Simulation summary

Calculations on CaMg2N2 (P-3m1) (at 300 K) with r²SCAN yield an a-axis phonon thermal conductivity κph of 16 W/m-K, a κ_lat (b axis) of 16 W/m-K and a lattice thermal conductivity along the c axis of 13 W/m-K.

With r²SCAN, we obtain for HoCuS2 (Pnma) (at 300 K) a phonon thermal conductivity of 2.1 W/m-K, a lattice contribution to thermal conductivity in the isotopically pure limit of 2.1 W/m-K, a lattice thermal conductivity κL for 100 nm grains of 1.5 W/m-K, a lattice thermal diffusivity of 1.1 mm²/s, a constant-volume volumetric heat capacity ρc_v of 1.89 MJ/(m³ K) and a heat-capacity-weighted anharmonic phonon linewidth as a percentage of frequency of 4.7.

Calculations on Bi2OS2 (Cmc2_1, orthorhombic) (at T = 300 K) with r²SCAN yield a phonon thermal conductivity of 1.3 W/m-K, a lattice contribution to thermal conductivity in the isotopically pure limit of 1.3 W/m-K, a lattice thermal conductivity κL for 100 nm grains of 1.1 W/m-K, a lattice thermal diffusivity of 0.76 mm²/s, a constant-volume volumetric heat capacity ρc_v of 1.68 MJ/(m³ K) and a heat-capacity-weighted anharmonic phonon linewidth as a percentage of frequency of 6.2.

Calculations on SrMn(PO4)2 (P-3, trigonal) (at T = 300 K) with r2SCAN+U yield an a-axis phonon thermal conductivity κph of 3.3 W/m-K, a κ_lat (b axis) of 3.3 W/m-K and a lattice thermal conductivity along the c axis of 1.7 W/m-K.

With r2SCAN+rVV10, we obtain for Cd2Br3F (C2/m, monoclinic) (at T = 300 K) a phonon thermal conductivity of 1.5 W/m-K, a lattice contribution to thermal conductivity in the isotopically pure limit of 1.5 W/m-K, a lattice thermal conductivity κL for 100 nm grains of 1.2 W/m-K, a lattice thermal diffusivity of 1.0 mm²/s, a constant-volume volumetric heat capacity ρc_v of 1.42 MJ/(m³ K) and a heat-capacity-weighted anharmonic phonon linewidth as a percentage of frequency of 4.5.

With r2SCAN+rVV10, we obtain for TlGdS2 (R-3m, rhombohedral) (at T = 300 K) an a-axis phonon thermal conductivity κph of 2.5 W/m-K, a κ_lat (b axis) of 2.5 W/m-K and a lattice thermal conductivity along the c axis of 1.5 W/m-K.

With r²SCAN, we obtain for InHfTaO6 (P-31c) (at 300 K) a phonon thermal conductivity of 8.1 W/m-K, a lattice contribution to thermal conductivity in the isotopically pure limit of 8.1 W/m-K, a lattice thermal conductivity κL for 100 nm grains of 4.6 W/m-K, a lattice thermal diffusivity of 3.2 mm²/s, a constant-volume volumetric heat capacity ρc_v of 2.56 MJ/(m³ K) and a heat-capacity-weighted anharmonic phonon linewidth as a percentage of frequency of 2.0.

Calculations on NaCrSe2 (R-3m, rhombohedral) (at T = 600 K) with r²SCAN yield a phonon thermal conductivity of 3.2 W/m-K, a lattice contribution to thermal conductivity in the isotopically pure limit of 3.2 W/m-K, a lattice thermal conductivity κL for 100 nm grains of 2.8 W/m-K, a lattice thermal diffusivity of 1.6 mm²/s, a constant-volume volumetric heat capacity ρc_v of 1.97 MJ/(m³ K) and a heat-capacity-weighted anharmonic phonon linewidth as a percentage of frequency of 3.4.

Calculations on ScI3 (R-3) (at 600 K) with r2SCAN+rVV10 yield an a-axis phonon thermal conductivity κph of 0.81 W/m-K, a κ_lat (b axis) of 0.81 W/m-K and a lattice thermal conductivity along the c axis of 0.27 W/m-K.

With r²SCAN, we obtain for SrAlIO6 (P-31c, trigonal) (at T = 300 K) a phonon thermal conductivity of 8.7 W/m-K, a lattice contribution to thermal conductivity in the isotopically pure limit of 8.8 W/m-K, a lattice thermal conductivity κL for 100 nm grains of 5.9 W/m-K, a lattice thermal diffusivity of 3.9 mm²/s, a constant-volume volumetric heat capacity ρc_v of 2.22 MJ/(m³ K) and a heat-capacity-weighted anharmonic phonon linewidth as a percentage of frequency of 1.0.

Calculations on YbNbO4 (C2/c) (at 300 K) with r²SCAN yield a phonon thermal conductivity of 5.4 W/m-K, a lattice contribution to thermal conductivity in the isotopically pure limit of 5.4 W/m-K, a lattice thermal conductivity κL for 100 nm grains of 4.0 W/m-K, a lattice thermal diffusivity of 2.0 mm²/s, a constant-volume volumetric heat capacity ρc_v of 2.65 MJ/(m³ K) and a heat-capacity-weighted anharmonic phonon linewidth as a percentage of frequency of 2.3.

Calculations on MgCdO2 (Cm, monoclinic) (at T = 300 K) with r²SCAN yield an a-axis phonon thermal conductivity κph of 11 W/m-K, a κ_lat (b axis) of 21 W/m-K and a lattice thermal conductivity along the c axis of 13 W/m-K.